Relaxed structures from a DFT study of interstitial O near the interface of amorphous Al2O3 on amorphous SiO2

They can include metastable forms and reference structures, such as a clean host or a free molecule. Learned potentials proposed many of the starting structures, and made any amorphous part.

A periodic cell (Al52O149Si35, charge -1, net moment 1 μB), relaxed in r2SCAN:
236
Lattice="11 0 0 0 11 0 0 0 24.3453" pbc="T T T"
Al 2.407 8.446 0.008
Al 2.572 2.795 0.064
O 2.868 6.561 0.107
Si 7.175 7.317 0.213
O 0.998 1.94 0.266
Si 8.976 5.154 0.379
O 4.211 8.877 0.357
Al 6.024 4.676 0.542
O 2.282 10.322 0.559
Al 0.787 0.24 0.716
Al 10.521 2.787 0.788
O 7.748 4.323 1.089
O 9.458 1.501 1.164
O 6.199 6.416 1.172
Al 9.884 7.781 1.188
O 8.114 8.287 1.177
Al 3.761 10.234 1.525
O 9.607 6.052 1.618
O 5.021 0.456 1.685
O 1.883 8.053 1.685
O 2.76 3.233 1.803
O 5.633 3.695 1.923
Al 2.48 6.405 1.914
O 4.043 5.491 2.232
O 10.915 3.466 2.387
O 0.628 10.916 2.508
Al 8.526 1.179 2.551
O 10.536 8.559 2.567
O 7.442 10.801 2.677
Al 4.144 3.673 2.813
O 1.262 5.438 2.764
Al 5.342 6.69 2.84
Al 7.399 9.058 2.752
Al 1.276 9.233 2.845
Al 7.212 4.027 2.922
Al 10.391 5.132 2.933
O 5.84 8.346 2.943
Al 1.549 3.595 3.057
O 3.075 9.971 3.14
Al 5.856 1.021 3.208
O 7.218 2.228 3.221
O 8.796 4.423 3.64
O 3.497 6.928 3.586
O 4.532 2.216 3.847
Al 0.339 0.883 3.938
O 6.219 5.438 3.887
O 9.62 1.317 3.966
O 8.416 8.393 4.026
O 1.632 2.057 4.071
O 2.929 4.135 4.258
O 10.284 6.25 4.296
Al 10.212 7.987 4.28
O 0.98 8.58 4.498
O 5.538 10.881 4.615
Al 3.875 10.285 4.656
Al 2.975 5.819 4.894
Al 3.187 2.315 5.05
Al 9.366 2.398 5.346
Al 9.172 5.179 5.287
O 10.782 3.429 5.393
O 0.254 10.894 5.468
O 3.025 0.522 5.638
O 3.541 8.829 5.626
Al 6.199 5.893 5.703
Al 7.865 8.197 5.712
O 4.367 5.711 5.897
O 7.973 6.364 5.853
O 8.322 3.654 6.016
Al 1.853 8.354 5.963
O 7.961 10.04 6.048
O 6.096 7.699 6.144
Al 6.486 0.039 6.163
O 1.94 6.614 6.203
O 9.818 8.328 6.168
Al 9.67 10.454 6.399
Al 1.596 0.159 6.591
O 9.487 1.267 6.697
O 6.529 1.645 6.678
O 3.46 3.027 6.7
O 10.242 5.524 6.745
Al 4.729 8.511 6.869
Al 10.92 3.971 7.025
O 6.09 4.595 7.038
Al 7.099 3.164 7.145
O 5.608 9.985 7.222
Al 4.336 4.57 7.316
O 1.663 9.523 7.361
Al 9.812 6.978 7.598
O 1.246 1.474 7.697
O 1.488 4.264 7.698
Al 1.806 5.965 7.924
Al 2.46 2.836 8.244
O 10.083 10.508 8.156
Al 10.474 1.333 8.299
O 10.092 3.127 8.372
O 3.519 5.885 8.384
O 0.424 7.006 8.492
O 8.743 8.142 8.525
O 3.988 8.765 8.511
O 8.669 5.716 8.755
O 7.349 3.302 8.964
O 4.24 3.624 8.991
Al 2.42 9.396 9.003
Al 5.691 9.631 8.969
Al 8.91 9.74 9.208
Al 8.954 4.074 9.342
O 7.299 10.415 9.314
Al 7.722 7.025 9.412
O 6.199 7.944 9.635
O 5.03 0.135 9.698
Al 5.824 3.666 9.83
O 1.893 2.756 9.936
O 2.404 10.874 9.958
O 10.807 1.053 10.16
Al 3.706 5.343 10.156
O 1.714 5.483 10.17
Al 0.648 6.919 10.262
O 1.886 8.232 10.31
O 5.604 5.302 10.416
Al 6.645 0.666 10.497
Al 1.552 1.257 10.798
O 9.501 9.889 10.82
O 8.268 1.246 10.926
O 9.77 4.183 10.891
O 5.891 2.42 11.104
O 3.989 6.885 11.138
Al 4.004 10.847 11.091
Si 9.63 0.436 11.193
O 7.765 6.775 11.151
Al 5.846 6.992 11.232
O 10.307 7.289 11.227
Al 1.473 3.981 11.27
Si 2.919 8.005 11.624
O 3.289 4.172 11.678
O 3.671 9.35 11.882
O 5.793 10.931 11.929
O 3.07 1.013 12.04
O 0.916 2.384 12.185
O 7.572 3.995 12.226
Si 9.031 7.098 12.169
Si 9.153 4.307 12.386
Si 6.415 2.975 12.593
O 0.884 4.974 12.614
O 10.167 0.635 12.708
O 1.981 7.397 12.771
O 5.997 7.774 12.809
O 9.231 5.765 13.06
O 8.562 8.27 13.172
Si 10.764 2.022 13.311
O 5.287 3.88 13.323
Si 3.682 4.04 13.272
O 9.704 3.207 13.402
Si 6.067 0.258 13.491
O 6.833 1.704 13.509
Si 1.633 6.005 13.571
Si 3.21 1.12 13.676
Si 7.062 8.427 13.822
O 3.084 2.704 13.992
O 3.066 5.33 14.038
O 6.863 10.034 14.129
O 4.622 0.515 14.168
O 2.086 0.211 14.384
O 0.698 6.441 14.788
O 0.15 1.774 14.851
O 7.025 7.744 15.286
Si 1.063 0.652 15.568
O 0.212 10.429 16.142
Si 0.029 6.534 16.238
O 9.829 5.464 16.442
O 10.419 8.014 16.481
O 1.924 1.315 16.738
Si 6.875 7.839 16.889
O 1.181 6.235 17.314
O 5.432 7.221 17.285
O 7.08 9.419 17.341
Si 10.714 9.386 17.279
O 8.195 1.183 17.587
O 7.856 6.757 17.582
O 1.654 3.683 17.713
Si 8.88 5.528 17.766
O 8.222 4.025 17.912
O 3.166 8.156 17.852
Si 1.872 2.144 18.11
O 9.443 9.96 18.069
Si 7.97 10.599 18.095
Si 1.879 5.173 18.296
O 3.455 5.576 18.307
Si 4.228 7.018 18.315
O 0.781 9.114 18.44
Si 8.042 2.534 18.559
O 3.282 1.996 18.891
Si 2.292 8.974 18.928
O 9.788 6.027 19.014
O 2.932 10.432 19.04
O 0.741 1.478 19.09
O 6.536 2.314 19.147
O 7.294 10.815 19.562
O 1.142 5.198 19.741
O 9.081 2.457 19.821
Si 3.379 0.715 19.89
O 4.71 7.264 19.855
Si 6.373 1.034 20.155
O 4.879 0.496 20.326
Si 10.703 5.705 20.322
O 2.365 8.168 20.326
Si 0.772 1.276 20.728
O 2.317 0.936 21.104
O 9.745 4.679 21.123
Si 3.668 7.552 21.088
Si 9.703 3.09 21.202
O 10.762 0.181 21.319
O 0.262 2.667 21.354
O 0.048 6.825 21.389
O 6.756 1.552 21.596
O 3.362 6.202 21.899
O 4.3 8.676 22.066
O 9.906 8.931 22.085
O 8.877 2.619 22.496
Si 0.058 7.896 22.591
Si 9.98 10.46 22.567
O 8.499 0.058 22.787
Si 7.76 1.493 22.846
O 1.54 8.465 22.862
Si 3.386 5.435 23.338
Si 5.146 9.144 23.35
O 6.423 8.153 23.449
O 5.551 10.653 23.367
O 2.364 4.22 23.452
O 4.912 4.947 23.633
O 8.119 6.211 23.81
O 3.911 1.892 23.956
O 10.581 7.377 24.041
O 10.722 10.461 23.984
O 6.896 1.873 24.146
O 10.096 4.191 24.192
Al 5.34 1.096 24.315

A periodic cell (Al52O149Si35), relaxed in r2SCAN:
236
Lattice="11 0 0 0 11 0 0 0 24.3453" pbc="T T T"
Al 5.344 1.002 0.087
Al 2.493 2.929 0.133
O 1.012 1.975 0.287
Si 7.117 7.442 0.27
Si 8.822 5.149 0.419
O 4.163 8.757 0.356
O 4.102 2.204 0.454
Al 5.848 4.886 0.594
O 2.331 10.328 0.591
Al 0.808 0.251 0.736
Al 10.499 2.813 0.841
O 3.41 5.884 0.915
O 7.54 4.387 1.123
O 9.476 1.492 1.184
O 6.048 6.587 1.2
Al 9.841 7.743 1.221
O 8.093 8.324 1.268
O 9.522 6.023 1.64
O 1.865 7.986 1.628
Al 3.8 10.053 1.595
O 5.11 0.22 1.714
O 2.546 3.493 1.837
O 5.346 4.134 2.092
Al 4.141 2.902 2.181
Al 2.359 6.417 2.229
O 10.881 3.521 2.412
O 0.597 10.863 2.494
Al 8.491 1.272 2.554
O 10.527 8.505 2.592
Al 7.402 9.099 2.841
O 7.476 10.843 2.776
Al 1.247 9.189 2.851
Al 7.072 4.125 2.983
Al 10.272 5.121 2.998
O 1.143 5.496 3.019
Al 5.378 6.804 2.968
O 5.788 8.483 2.978
O 7.056 2.279 3.061
O 3.049 9.866 3.169
Al 5.913 0.858 3.253
Al 1.471 3.646 3.261
O 3.64 6.56 3.45
O 4.401 1.967 3.647
O 8.704 4.38 3.683
Al 0.291 0.843 3.927
O 6.315 5.613 3.947
O 9.577 1.351 3.968
O 1.611 1.971 3.996
O 8.388 8.4 4.094
O 10.123 6.26 4.321
Al 10.192 7.984 4.333
O 2.748 4.055 4.482
O 0.998 8.5 4.492
Al 3.859 10.259 4.684
O 5.543 10.821 4.677
Al 3.023 5.718 4.937
Al 3.156 2.317 5.021
Al 9.398 2.386 5.396
O 10.829 3.393 5.373
Al 9.118 5.179 5.356
O 0.238 10.85 5.447
O 3.003 0.505 5.617
O 3.547 8.792 5.635
Al 6.215 5.923 5.794
Al 7.877 8.208 5.803
O 4.417 5.669 5.924
O 7.989 6.384 6.012
Al 1.86 8.309 5.985
O 8.362 3.642 6.07
O 7.967 10.034 6.118
Al 6.492 0.021 6.225
O 1.99 6.58 6.22
O 6.091 7.724 6.166
O 9.843 8.342 6.186
Al 9.687 10.42 6.441
Al 1.587 0.132 6.581
O 6.563 1.657 6.619
O 9.52 1.241 6.72
O 3.548 2.931 6.721
O 10.284 5.494 6.739
Al 4.718 8.515 6.908
Al 10.987 3.949 7.011
O 6.13 4.585 7.082
Al 7.124 3.149 7.183
Al 4.369 4.516 7.341
O 5.591 9.99 7.269
O 1.669 9.504 7.361
Al 9.819 6.925 7.627
O 1.264 1.444 7.692
O 1.56 4.224 7.676
Al 1.852 5.928 7.956
O 10.105 10.488 8.186
Al 10.507 1.317 8.328
Al 2.511 2.783 8.251
O 10.141 3.119 8.365
O 3.571 5.855 8.396
O 0.449 6.977 8.486
O 8.745 8.124 8.518
O 3.983 8.75 8.54
O 8.709 5.698 8.765
O 7.385 3.272 8.987
O 4.277 3.588 9.012
Al 2.415 9.388 9.022
Al 5.697 9.614 9.011
Al 8.922 9.716 9.23
Al 8.996 4.051 9.347
O 7.31 10.397 9.336
Al 7.731 6.999 9.413
O 6.207 7.921 9.635
O 5.043 0.125 9.728
O 1.918 2.727 9.939
Al 5.856 3.648 9.858
O 2.413 10.862 9.979
O 1.74 5.458 10.138
O 10.823 1.045 10.177
Al 3.738 5.323 10.169
Al 0.671 6.894 10.258
O 1.898 8.212 10.321
O 5.63 5.287 10.428
Al 6.659 0.652 10.528
Al 1.568 1.242 10.824
O 9.522 9.874 10.835
O 8.283 1.229 10.945
O 9.789 4.159 10.9
O 5.909 2.409 11.132
O 7.778 6.755 11.148
Al 4.016 10.835 11.121
Si 9.645 0.42 11.209
O 4.004 6.863 11.157
Al 5.863 6.978 11.243
O 10.317 7.269 11.195
Al 1.491 3.963 11.262
Si 2.933 7.987 11.637
O 3.299 4.162 11.688
O 3.691 9.328 11.891
O 5.804 10.927 11.958
O 3.073 0.986 12.078
O 0.932 2.381 12.197
O 7.587 3.993 12.241
Si 9.053 7.09 12.152
Si 9.17 4.302 12.395
Si 6.427 2.979 12.619
O 0.886 4.982 12.577
O 10.188 0.625 12.72
O 1.986 7.393 12.785
O 6.028 7.787 12.802
O 9.249 5.766 13.056
O 8.602 8.289 13.127
Si 10.776 2.018 13.319
O 5.295 3.891 13.336
Si 3.687 4.038 13.287
O 9.723 3.208 13.415
Si 6.089 0.261 13.516
O 6.846 1.711 13.537
Si 1.616 5.996 13.564
Si 3.232 1.112 13.712
Si 7.112 8.441 13.794
O 3.103 2.698 14.012
O 3.041 5.316 14.05
O 6.903 10.038 14.137
O 4.646 0.508 14.2
O 2.121 0.218 14.456
O 0.639 6.416 14.759
O 0.15 1.762 14.861
O 7.131 7.737 15.247
Si 1.059 0.657 15.601
Si 10.947 6.55 16.194
O 0.239 10.405 16.158
O 9.759 5.473 16.445
O 10.313 8.026 16.421
O 1.841 1.347 16.81
Si 6.868 7.865 16.825
O 5.362 7.332 17.097
O 1.113 6.319 17.278
O 7.069 9.44 17.295
Si 10.667 9.364 17.253
O 8.131 1.209 17.591
O 1.752 3.789 17.648
O 7.748 6.747 17.599
Si 8.812 5.549 17.769
O 3.179 8.396 17.83
O 8.172 4.039 17.964
O 9.425 10.002 18.042
Si 1.883 2.263 18.116
Si 7.943 10.61 18.066
Si 1.861 5.284 18.242
Si 4.213 7.195 18.188
O 3.409 5.775 18.263
O 0.69 8.995 18.435
Si 7.99 2.538 18.585
O 3.31 2.03 18.852
Si 2.196 9.022 18.946
O 9.735 6.091 18.995
O 0.75 1.772 19.194
O 6.503 2.302 19.224
O 2.595 10.54 19.23
O 7.275 10.785 19.546
O 1.105 5.238 19.685
O 4.799 7.417 19.704
O 9.042 2.433 19.839
Si 3.32 0.798 19.907
Si 6.316 0.962 20.142
O 4.819 0.391 20.206
Si 10.669 5.743 20.274
O 2.381 8.113 20.279
Si 0.791 1.404 20.792
Si 3.738 7.511 20.931
O 9.729 4.701 21.067
O 10.972 0.093 21.236
O 2.377 1.234 21.177
Si 9.568 3.132 21.22
O 0.011 6.826 21.39
O 0.057 2.596 21.592
O 3.483 6.042 21.563
O 6.593 1.355 21.656
O 4.311 8.506 22.07
O 9.89 8.964 22.093
O 8.54 2.841 22.427
Si 10.097 10.507 22.489
Si 0.006 7.892 22.591
O 8.669 0.229 22.654
Si 7.707 1.506 22.8
O 1.505 8.442 22.848
Si 3.572 5.288 22.981
O 2.586 4.051 23.186
Si 5.036 9.147 23.338
O 5.061 10.725 23.315
O 5.092 4.934 23.407
O 6.468 8.417 23.541
O 8.01 6.285 23.885
O 10.814 10.517 23.92
O 2.991 6.535 24.009
O 10.534 7.394 24.056
O 6.907 1.667 24.187
O 9.928 4.16 24.232
Al 2.361 8.504 24.322

A periodic cell (Al52O149Si35), relaxed in r2SCAN:
236
Lattice="11 0 0 0 11 0 0 0 24.3453" pbc="T T T"
Al 2.547 2.861 -0.002
Al 5.375 0.969 0.086
Al 2.32 8.536 0.058
O 1.012 2.007 0.259
Si 7.098 7.466 0.27
Si 8.856 5.206 0.42
O 2.939 6.572 0.376
O 4.128 8.804 0.364
O 4.122 2.143 0.484
Al 5.935 4.866 0.572
O 2.309 10.404 0.579
Al 0.765 0.291 0.735
Al 10.508 2.859 0.802
O 7.597 4.394 1.123
O 9.502 1.527 1.175
O 6.018 6.584 1.173
Al 9.831 7.799 1.256
O 8.073 8.343 1.269
Al 3.755 10.115 1.602
O 5.144 0.186 1.71
O 2.61 3.628 1.671
O 9.502 6.075 1.666
O 1.821 8.159 1.741
Al 4.154 2.942 2.132
O 5.377 4.158 2.064
Al 2.327 6.51 2.074
O 10.898 3.562 2.38
Al 8.502 1.296 2.542
O 0.555 10.95 2.504
O 10.476 8.585 2.631
O 7.495 10.864 2.781
O 1.157 5.56 2.906
Al 5.41 6.811 2.937
Al 7.401 9.122 2.852
Al 1.194 9.31 2.925
O 7.063 2.302 3.042
Al 7.095 4.14 2.984
Al 10.29 5.156 2.986
O 5.799 8.486 2.985
Al 1.535 3.715 3.107
Al 5.918 0.881 3.234
O 3.023 9.981 3.191
O 3.653 6.543 3.269
O 4.402 2.003 3.603
O 8.727 4.41 3.682
Al 0.284 0.964 3.929
O 1.645 2.049 3.882
O 6.334 5.628 3.934
O 9.554 1.403 3.974
O 8.367 8.396 4.105
O 10.165 6.276 4.329
Al 10.175 8.008 4.349
O 2.774 4.112 4.369
O 0.961 8.576 4.531
Al 3.854 10.333 4.691
O 5.545 10.867 4.674
Al 3.036 5.772 4.825
Al 3.143 2.38 4.965
Al 9.116 5.204 5.347
Al 9.376 2.381 5.438
O 10.855 3.299 5.437
O 0.229 10.941 5.444
O 2.983 0.578 5.606
O 3.55 8.838 5.611
Al 6.215 5.954 5.776
Al 7.871 8.233 5.815
O 4.406 5.721 5.856
O 7.993 6.405 6.014
Al 1.869 8.352 5.978
O 8.354 3.671 6.066
O 1.993 6.61 6.145
O 7.962 10.058 6.115
Al 6.494 0.057 6.223
O 6.093 7.746 6.173
O 9.828 8.361 6.193
Al 9.684 10.442 6.447
Al 1.581 0.182 6.58
O 6.546 1.695 6.612
O 3.506 3.003 6.667
O 10.287 5.49 6.728
O 9.465 1.242 6.764
Al 4.715 8.549 6.89
Al 10.972 3.938 7.037
O 6.103 4.62 7.052
Al 7.105 3.188 7.176
Al 4.341 4.559 7.292
O 1.676 9.542 7.347
O 5.586 10.021 7.26
Al 9.807 6.921 7.62
O 1.256 1.475 7.709
O 1.538 4.253 7.692
Al 1.839 5.961 7.868
Al 2.509 2.822 8.249
O 10.123 10.485 8.189
Al 10.498 1.323 8.347
O 10.12 3.122 8.388
O 3.542 5.879 8.361
O 0.455 6.988 8.461
O 8.743 8.129 8.518
O 3.98 8.762 8.521
O 8.711 5.705 8.764
O 7.357 3.306 8.979
O 4.252 3.602 8.971
Al 2.414 9.404 9.014
Al 5.701 9.622 9.001
Al 8.928 9.721 9.229
O 7.315 10.405 9.322
Al 8.978 4.058 9.363
Al 7.729 7.007 9.416
O 6.207 7.932 9.636
O 5.046 0.129 9.72
Al 5.82 3.655 9.847
O 1.912 2.745 9.941
O 2.417 10.874 9.971
O 10.825 1.045 10.186
Al 3.704 5.351 10.154
O 1.741 5.472 10.174
Al 0.671 6.9 10.24
O 1.887 8.229 10.313
O 5.6 5.296 10.411
Al 6.661 0.656 10.52
Al 1.574 1.255 10.819
O 9.514 9.88 10.84
O 8.285 1.24 10.929
O 9.787 4.162 10.909
O 5.906 2.413 11.119
O 7.767 6.746 11.148
O 3.993 6.885 11.141
Al 4.018 10.839 11.112
Si 9.643 0.426 11.214
Al 5.851 6.98 11.241
O 10.306 7.262 11.176
Al 1.493 3.97 11.277
Si 2.917 8 11.635
O 3.307 4.163 11.685
O 3.673 9.342 11.895
O 5.81 10.918 11.947
O 3.09 1.009 12.056
Si 9.048 7.085 12.148
O 0.933 2.374 12.203
O 7.592 3.987 12.246
Si 9.174 4.299 12.406
Si 6.431 2.969 12.611
O 0.893 4.965 12.613
O 10.172 0.631 12.728
O 1.979 7.389 12.781
O 6.018 7.771 12.81
O 9.255 5.767 13.058
O 8.589 8.278 13.129
Si 10.78 2.014 13.331
O 5.302 3.877 13.335
Si 3.696 4.034 13.281
O 9.731 3.209 13.43
Si 6.086 0.249 13.509
O 6.85 1.696 13.522
Si 1.636 5.992 13.577
Si 3.231 1.113 13.693
Si 7.101 8.423 13.805
O 3.102 2.697 14.007
O 3.071 5.322 14.044
O 6.887 10.022 14.14
O 4.641 0.506 14.186
O 2.107 0.198 14.396
O 0.691 6.405 14.799
O 0.161 1.746 14.871
O 7.119 7.723 15.262
Si 1.08 0.625 15.578
Si 0.005 6.508 16.238
O 0.25 10.39 16.163
O 9.806 5.44 16.47
O 10.389 7.989 16.474
O 1.934 1.29 16.755
Si 6.882 7.813 16.851
O 5.401 7.216 17.143
O 1.151 6.225 17.33
O 7.071 9.386 17.336
Si 10.706 9.351 17.278
O 8.152 1.159 17.592
O 7.806 6.717 17.606
O 1.706 3.675 17.711
Si 8.854 5.508 17.79
O 3.151 8.178 17.8
O 8.213 3.996 17.964
Si 1.899 2.136 18.111
O 9.438 9.953 18.055
Si 7.957 10.566 18.086
Si 4.231 7.039 18.211
Si 1.872 5.17 18.295
O 3.442 5.608 18.308
O 0.741 9.036 18.466
Si 8.021 2.495 18.579
O 3.303 1.947 18.897
Si 2.261 8.914 18.922
O 9.758 6.026 19.043
O 0.758 1.513 19.11
O 2.857 10.382 19.105
O 6.526 2.279 19.205
O 7.295 10.767 19.567
O 1.116 5.157 19.738
O 4.793 7.321 19.726
O 9.064 2.373 19.841
Si 3.367 0.672 19.9
Si 6.361 0.967 20.166
O 4.869 0.414 20.316
Si 10.677 5.653 20.329
O 2.388 8.038 20.29
Si 0.783 1.263 20.733
Si 3.739 7.431 20.963
O 2.327 0.932 21.133
O 9.707 4.615 21.107
Si 9.667 3.03 21.209
O 10.791 0.116 21.264
O 0.221 2.607 21.421
O 0.035 6.705 21.472
O 6.709 1.432 21.646
O 3.526 5.959 21.599
O 4.303 8.457 22.078
O 9.951 8.874 22.093
O 8.828 2.575 22.511
Si 10.033 10.415 22.526
Si 0.05 7.81 22.634
O 2.871 3.489 22.747
Si 7.772 1.394 22.842
Si 3.538 4.944 22.844
O 8.536 10.978 22.756
O 1.55 8.345 22.896
Si 5.003 9.149 23.334
O 5.074 10.727 23.28
O 5.015 4.877 23.497
O 6.44 8.427 23.546
O 2.379 5.473 23.95
O 7.99 6.302 23.887
O 10.794 10.486 23.935
O 10.544 7.388 24.114
O 6.937 1.649 24.197
O 9.959 4.232 24.213

A periodic cell (Al52O149Si35), relaxed in r2SCAN:
236
Lattice="11 0 0 0 11 0 0 0 24.3453" pbc="T T T"
Al 2.565 2.824 0.035
Si 7.196 7.364 0.183
O 1.025 1.946 0.315
O 4.211 8.8 0.32
Si 8.936 5.147 0.379
Al 5.99 4.734 0.523
O 2.345 10.33 0.541
Al 0.836 0.228 0.726
Al 10.519 2.782 0.788
O 7.682 4.324 1.074
O 6.193 6.475 1.146
O 9.457 1.503 1.157
Al 9.894 7.768 1.19
O 8.139 8.32 1.16
Al 3.811 10.144 1.53
O 9.535 6.05 1.632
Al 2.219 6.346 1.646
O 1.879 8.052 1.628
O 5.054 0.377 1.685
O 2.729 3.46 1.74
O 5.504 4 2.023
O 10.881 3.471 2.396
Al 8.516 1.25 2.546
O 3.835 6.097 2.466
O 0.655 10.883 2.51
O 10.552 8.519 2.584
O 1.182 5.47 2.728
O 7.473 10.844 2.722
Al 4.087 3.528 2.836
Al 5.503 6.794 2.834
Al 7.46 9.104 2.753
Al 7.169 4.086 2.936
Al 10.315 5.124 2.941
O 5.863 8.465 2.889
Al 1.291 9.193 2.861
O 7.137 2.274 3.126
Al 1.508 3.637 3.054
O 3.092 9.897 3.132
Al 5.889 0.94 3.203
O 8.757 4.422 3.657
O 3.609 6.899 3.719
O 4.49 2.115 3.808
Al 0.336 0.876 3.922
O 6.269 5.554 3.906
O 9.617 1.347 3.957
O 1.65 2.06 4.003
O 8.418 8.371 4.031
O 2.951 4.151 4.199
O 10.267 6.226 4.312
Al 10.223 7.965 4.304
O 1.003 8.531 4.513
O 5.538 10.844 4.629
Al 3.88 10.225 4.655
Al 2.991 5.756 4.995
Al 3.17 2.232 5.054
Al 9.167 5.17 5.323
Al 9.409 2.374 5.385
O 10.837 3.387 5.406
O 0.25 10.881 5.449
O 2.999 0.467 5.609
O 3.547 8.772 5.631
Al 6.217 5.9 5.749
Al 7.882 8.192 5.733
O 4.401 5.655 5.941
O 7.993 6.365 5.912
O 8.362 3.634 6.031
Al 1.854 8.306 5.997
O 6.099 7.7 6.139
O 7.969 10.025 6.056
Al 6.492 0.018 6.178
O 9.833 8.322 6.168
O 1.965 6.569 6.259
Al 9.68 10.425 6.416
Al 1.583 0.116 6.595
O 6.55 1.64 6.634
O 9.502 1.238 6.719
O 3.464 2.99 6.658
O 10.267 5.497 6.751
Al 4.736 8.5 6.891
Al 10.959 3.95 7.038
O 6.134 4.57 7.047
Al 7.135 3.137 7.16
O 5.609 9.976 7.239
Al 4.379 4.505 7.346
O 1.671 9.493 7.369
Al 9.821 6.938 7.624
O 1.268 1.44 7.695
O 1.529 4.227 7.702
Al 1.836 5.915 8.028
O 10.108 10.479 8.165
Al 10.499 1.309 8.323
Al 2.498 2.79 8.251
O 10.119 3.107 8.377
O 3.569 5.815 8.422
O 0.433 6.988 8.508
O 8.75 8.122 8.525
O 3.993 8.736 8.52
O 8.692 5.695 8.765
O 4.289 3.508 8.949
O 7.376 3.272 8.973
Al 2.431 9.381 9.022
Al 5.709 9.608 8.99
Al 8.931 9.716 9.223
O 7.319 10.39 9.322
Al 8.979 4.05 9.355
Al 7.737 7.003 9.424
O 6.208 7.915 9.64
O 5.051 0.108 9.713
Al 5.84 3.623 9.837
O 1.907 2.738 9.936
O 2.423 10.863 9.963
O 1.723 5.478 10.136
O 10.828 1.034 10.17
Al 3.727 5.341 10.204
Al 0.651 6.918 10.283
O 1.9 8.218 10.327
O 5.601 5.263 10.422
Al 6.666 0.64 10.518
Al 1.574 1.244 10.815
O 9.527 9.869 10.831
O 8.289 1.222 10.935
O 9.796 4.165 10.899
O 5.907 2.389 11.114
Al 4.025 10.835 11.11
Si 9.652 0.415 11.207
O 7.767 6.745 11.16
O 4.003 6.876 11.166
O 10.299 7.278 11.226
Al 1.469 3.965 11.261
Al 5.862 6.97 11.252
O 3.288 4.164 11.672
Si 2.93 7.998 11.65
O 3.683 9.341 11.9
O 5.809 10.912 11.947
O 3.08 0.999 12.05
O 0.928 2.381 12.188
O 7.587 3.973 12.218
Si 9.033 7.081 12.18
Si 9.166 4.292 12.393
Si 6.428 2.958 12.601
O 0.887 4.989 12.581
O 10.194 0.621 12.718
O 1.982 7.393 12.788
O 6.012 7.759 12.823
O 9.237 5.749 13.068
O 8.572 8.266 13.167
Si 10.781 2.014 13.32
O 5.294 3.873 13.311
Si 3.688 4.027 13.272
O 9.717 3.195 13.409
Si 6.079 0.245 13.511
O 6.843 1.693 13.523
Si 1.628 5.993 13.574
Si 3.219 1.105 13.689
Si 7.079 8.416 13.834
O 3.094 2.692 13.993
O 3.061 5.313 14.032
O 6.873 10.02 14.148
O 4.631 0.502 14.18
O 2.093 0.197 14.393
O 0.683 6.402 14.791
O 0.173 1.776 14.858
O 7.073 7.725 15.292
Si 1.063 0.636 15.574
O 0.187 10.419 16.123
Si 0.008 6.51 16.239
O 9.8 5.451 16.451
O 10.411 7.997 16.477
O 1.92 1.278 16.759
Si 6.874 7.817 16.89
O 5.415 7.192 17.218
O 1.155 6.204 17.32
Si 10.698 9.376 17.263
O 7.059 9.395 17.358
O 8.173 1.162 17.606
O 7.834 6.737 17.618
O 1.631 3.65 17.732
Si 8.861 5.506 17.782
O 3.147 8.133 17.8
O 8.209 4.001 17.933
Si 1.857 2.111 18.128
O 9.428 9.94 18.064
Si 7.953 10.574 18.106
Si 1.867 5.147 18.293
O 3.443 5.556 18.283
Si 4.215 6.997 18.252
O 0.779 9.127 18.419
Si 8.029 2.511 18.578
O 3.264 1.974 18.92
Si 2.292 8.959 18.884
O 9.776 5.99 19.034
O 2.964 10.401 19.021
O 0.727 1.431 19.104
O 6.531 2.295 19.187
O 7.286 10.788 19.581
O 1.149 5.183 19.75
O 9.075 2.43 19.84
O 4.721 7.265 19.785
Si 3.376 0.679 19.896
Si 6.369 1.006 20.181
Si 10.706 5.676 20.326
O 2.361 8.143 20.282
O 4.872 0.481 20.36
Si 0.758 1.203 20.735
Si 3.676 7.527 21.009
O 2.305 0.862 21.113
Si 9.706 3.052 21.216
O 9.781 4.64 21.152
O 10.756 0.092 21.324
O 0.249 2.582 21.391
O 0.036 6.808 21.395
O 6.758 1.507 21.632
O 3.37 6.156 21.793
O 4.293 8.616 22.037
O 9.851 8.875 22.191
O 8.871 2.61 22.522
Si 0.051 7.857 22.606
Si 9.983 10.423 22.602
O 8.513 0.037 22.838
O 1.517 8.487 22.828
Si 7.771 1.469 22.872
Si 3.359 5.391 23.215
O 2.354 4.161 23.314
Si 5.13 9.119 23.306
O 5.455 10.646 23.336
O 6.458 8.197 23.414
O 4.88 4.968 23.616
O 8.114 6.224 23.803
O 10.758 10.454 24.007
O 3.976 1.979 24.099
O 10.655 7.308 24.083
O 6.909 1.821 24.186
O 10.077 4.196 24.218
Al 5.351 1.058 24.328
O 2.775 6.494 24.323
Al 2.405 8.502 24.295
